Compound, Case, Method, Remark, Mean position of the second-lowest Ti d resonance in the conduction band with respect to the valence band top [eV], Second-lowest Ti d resonant band minimum in the conduction band relative to the VBM [eV], Highest energy of the second Ti d-like level from the bottom in the conduction band above the top of the valence band [eV], Occupation of the second-lowest Ti d level in the conduction band [%], Fraction of the second-lowest Ti d conduction-band state localized on Ti [%]
R3m phase of InGaZnO4 with titanium impurities occupying 4% of the indium lattice sites (4.9×10²⁰ per cm³), "crystalline, separate Ga and Zn layers, periodic dopants (q = 0), undoped r2SCAN cell, w/o SOC", LAK on r2SCAN geometries, not checked against measurements, 5.05, 4.76, 5.40, 0.0, 36
titanium-doped 3C-SiC (F-43m) with [Ti_Si] = 7.6×10²⁰ cm⁻³ (1.56% of that sublattice), "regularly spaced neutral dopants, constrained to the pristine r2SCAN cell, no SO coupling", HSE06 on r2SCAN geometries, not checked against measurements, 5.36, 5.36, 5.36, 0.0, 29